Simulation summary

When an In atom (bonded to 5 O; 3.54 Å from the defect) at an O vacancy (charge +2; the missing O was bonded to 3 In and 1 Ga; nearest metals In at 2.0 Å, In at 2.2 Å, Ga at 2.8 Å, In at 2.8 Å and In at 3.5 Å) in amorphous InGaZnO4 (cooled at 270 K/ps) is calculated with HSE06 on r2SCAN geometries (remark: such values missed their lab check, which had only other elements; a learned potential made the glass; the structure isn't a minimum in HSE06; includes a lasting rearrangement of the glass), the ¹¹⁵In C_Q is 157 MHz.

We ran scalar-relativistic Hartree-Fock on a neutral Cu atom interacting with a neutral La atom in vacuum (lowest electronic state found, relative to the separated-atom limit) (remark: not checked against measurements) and found that its interaction potential at an internuclear distance of 2.2 Å is 1.807 eV.

When Ru adatom on a free-standing 1T-HfSe2 monolayer containing a single top-layer Se vacancy is calculated with RPBE on r2SCAN+rVV10 geometries (remark: the same calculation in r2SCAN+rVV10 missed its lab check; may not be converged), the maximum binding energy over all sites, relative to the free atom (positive = bound) is 4.69 eV, the saddle-point energy for passing through, measured from the free-atom limit is -3.39 eV, the energy at the global minimum site vs. adatom on the pristine sheet is -0.83 eV and the saddle-point energy for permeation through the sheet, relative to an adatom on the pristine sheet is 0.48 eV.

We ran PBE0-D3(BJ)//ωB97X-D3(BJ) on the dissociation of an isolated WBr3 molecule into WBr2 and Br⁻ upon capture of a free electron (remark: not checked against measurements) and found that its thermodynamic threshold (T = 0 K) is 0.55 eV.

We ran scalar-relativistic Hartree-Fock on a neutral Zr atom interacting with a neutral Hg atom in vacuum (lowest electronic state found, relative to the separated-atom limit) (remark: not checked against measurements) and found that its interaction potential at an internuclear distance of 0.35 Å is 10777.3 eV, its interaction potential at an internuclear distance of 0.4 Å is 7422.0 eV, its interaction potential at an internuclear distance of 0.45 Å is 5194.4 eV, its interaction potential at an internuclear distance of 0.5 Å is 3696.0 eV, its interaction potential at an internuclear distance of 0.6 Å is 2019.9 eV and its interaction potential at an internuclear distance of 0.7 Å is 1184.4 eV.

When cyclo[CH(O)CHCHCHCH] adsorbed on Rh(111) precovered with 9.9 O per nm² (1.01 nm² of surface per periodic cell) is calculated with r2SCAN+rVV10//rev-vdW-DF2 (remark: the same calculation in rev-vdW-DF2 missed its lab check on clean surfaces; the layer rearranges into a higher form than its reference, and a lower one may exist; the search may have missed a lower arrangement of the layer; the slab's lower magnetic state isn't used), the formation energy relative to H2O(g), CH4(g) and H2(g) is 7.14 eV and the adsorption energy relative to that on the clean surface (positive = destabilized) is 1.86 eV.

We ran RPA@PBEsol//r2SCAN+rVV10 on acetic acid adsorbed on TiN(111), with a full layer of O in the places of the next N, and H on one O in three (molecularly adsorbed at 1.08 per nm²) (remark: not checked against measurements; an idealized termination) and found that its energy of adsorption, negative when adsorption is favorable is -0.80 eV.

When an O atom (bonded to 2 In and 1 Zn at 1.94 to 2.18 Å) in In-Ga-Zn oxide (amorphous, 3:1:2 metal atomic ratio) (quenched sample no. 4, free of defects) is calculated with HSE06 on r2SCAN geometries (remark: such values missed their lab check; a learned potential made the glass), the C_Q (e²qQ/h) of ¹⁷O is 2.62 MHz.

When the gas-phase dissociative electron attachment e⁻ + Hf(NMe2) → Hf + NMe2⁻ is calculated with r2SCAN-D4//ωB97X-D3(BJ) (remark: not checked against measurements; an atom's spin-orbit lowering may be too small), the thermodynamic threshold (T = 0 K) is 3.44 eV.

We ran detailed balance with unit sticking on rev-vdW-DF2 on CO(ads) on Mo(110) (remark: this method missed its lab check on binding energies) and found that its log10 of the desorption rate constant in s⁻¹ at 200 °C is -4.7, its log10 of the desorption rate constant in s⁻¹ at 300 °C is -1.1 and its log10 of the desorption rate constant in s⁻¹ at 400 °C is 1.4.

When the gas-phase ion-pair formation e⁻ + styrene → Ph⁻ + C2H3⁺ + e⁻ is calculated with B2GP-PLYP-D3(BJ)//ωB97X-D3(BJ) (remark: not checked against measurements), the thermodynamic threshold (T = 0 K) is 12.47 eV.

When Ta2AlC MAX phase (P63/mmc) (r2SCAN structure) is calculated with DFT-PBEsol, the ⟨vF⟩ is 6.57 ×10⁵ m/s.

We ran r2SCAN+rVV10 on the reaction MoF6 → MoF5* + F* (dissociative adsorption) on bare Ir(111) (1.02 nm² cell) (remark: not checked against measurements) and found that its ΔE_ads before reaction (negative if bound) is -1.14 eV and its reaction energy at the most stable site found, from separated reactants to product is -0.90 eV.

We ran ωB97X-D3(BJ) on gaseous Mo(CO)4(OH2) (name: aquatetracarbonylmolybdenum) and found that its Hirshfeld charge on Mo is 0.30 e, its minimum Hirshfeld charge on a single CO ligand is -0.18 e, its highest Hirshfeld charge on any carbonyl ligand is -0.10 e and its Hirshfeld charge on the aqua ligand is 0.23 e.

We ran r2SCAN+rVV10 on SiH2 adsorbed on α-cristobalite SiO2(101) with 4.9 single silanols per nm² (coverage 0.61 per nm², intact) (remark: at best metastable, as a reacted form is lower in r2SCAN+rVV10) and found that its sum of the net atomic Bader charges over the adsorbate is 0.14 e and its adsorption-induced change in vacuum level, ΔE_vac is 0.21 eV.

When an O vacancy near the interface of amorphous SiO2 on amorphous InGaZnO4 (5.6 Å into the amorphous SiO2 from interface 2, at a site bonded to 2 Si) is calculated with hybrid DFT (HSE06) (remark: one site in one model), the net spin moment of the cell at charge 0 is 0.00 μ_B and the d(Si–Si), shortest across the vacancy in the 0 charge state is 2.35 Å.

When the uptake of Cl⁻ and H⁺ by [Sn(OH)6]²⁻ in water to form [SnCl(OH)5]²⁻ with loss of H2O is calculated with r2SCAN-D4/SMD//B3LYP-D4 with no outer waters and a literature proton hydration energy (remark: not checked against measurements, and ωB97M-V/SMD's mean absolute error on binding constants is 8.1 log units), the log Keq at 25 °C is 14.9.

When tungsten incorporated on the aluminum sublattice in niobium trialuminide (I4/mmm, No. 139) (Al on 4d in the ideal crystal, tetragonal D0_22 polymorph) is calculated with PBEsol + defect scattering theory (remark: not checked against measurements; only the initial slope, as a whole at.% may add far less; may not be converged with the cell's size; spin-orbit coupling would change it), the orientationally averaged specific residual resistivity (dilute limit) is 182 μΩ cm per at.%.

We ran PBE0-D3(BJ)/SMD//B3LYP-D4 with no outer waters and a literature proton hydration energy on the formation of neutral [Ga(OH)3(H2O)2] plus H2O and H⁺ from the [Ga(OH)2(H2O)4]⁺ cation in water (remark: the same calculation in ωB97M-V/SMD missed its lab check; the method's mean absolute error on like measurements is 4.1 log units) and found that its acidity constant pK_a at 25 °C is 1.4.

We ran B2GP-PLYP-D3(BJ)//ωB97X-D3(BJ) on the gas-phase ion-pair formation e⁻ + SnMe2(iPr) → SnMe(iPr)⁺ + CH3⁻ + e⁻ (remark: not checked against measurements) and found that its thermodynamic threshold (T = 0 K) is 8.97 eV.

When H2 adsorbed on amorphous Al2O3 at a coverage of 7.2 OH/nm² after conversion of one O-H* site to O-Mo(NᵗBu)₂(NMe₂)* by Mo(NᵗBu)₂(NMe₂)₂ with release of HNMe₂ (cell footprint 2.22 nm²) is calculated with HSE06-D3(BJ)//r2SCAN+rVV10 (remark: not checked against measurements; one patch of a glass that a learned potential made; the precursor's own reaction is doubtful; the slab has a lower form), the energy change on adsorption of the intact molecule (negative if bound) is -0.10 eV.

When the etch step *AlBr + *Br → AlBr2(g) (the Al is an adatom, and takes Br from the terrace) on RuAl(110) with 1.0 Br per nm² on the terrace (simulation cell with a 1.00 nm² cross-section parallel to the surface) is calculated with rev-vdW-DF2//r2SCAN+rVV10 (remark: not checked against measurements; its electronic state is in doubt; r2SCAN+rVV10's magnetism here may be an artefact; the open-shell product is less sure), the energy change of reaction through to fully separated products is 3.97 eV and the desorption energy of the product molecule is 3.53 eV.

When interstitial N in 3C-SiC (F-43m) (3C polytype, charge 0, spin 1/2, about C2v symmetry, nucleus: Si with 4 C at 1.85 to 1.89 Å, 4.41 Å from the atom with the most spin, mean of 4 alike) is calculated with DD-PBE0 on HSE06 geometries (remark: the isotropic part lacks core polarization), the isotropic hyperfine interaction with the ²⁹Si nucleus is -8.38 MHz and the axial component b of the ²⁹Si hyperfine tensor (A∥ = a + 2b) is -1.13 MHz.

When a Zn atom (neighbours O at 1.93, 1.97, 2.02 and 2.31 Å; nearest metal Ga at 2.87 Å; 1.96 Å from the defect) at an O vacancy (charge +1; the missing O was bonded to 2 Ga and 1 Zn; nearest metals Ga at 1.7 Å, Ga at 1.8 Å, Zn at 2.0 Å, Ga at 2.7 Å and Zn at 3.4 Å) in In-Ga-Zn oxide (amorphous, 1:3:2 metal atomic ratio) is calculated with HSE06 on r2SCAN geometries (remark: not checked against measurements; a learned potential made the glass; the isotropic part lacks core polarization; this form is never the stable one in HSE06), the isotropic part of the ⁶⁷Zn hyperfine interaction is 42.8 MHz, the smallest-magnitude ⁶⁷Zn A-tensor principal component is 35.2 MHz, the ⁶⁷Zn hyperfine coupling Ayy (intermediate-magnitude principal value) is 35.5 MHz and the principal ⁶⁷Zn HFCC (largest in magnitude) is 57.7 MHz.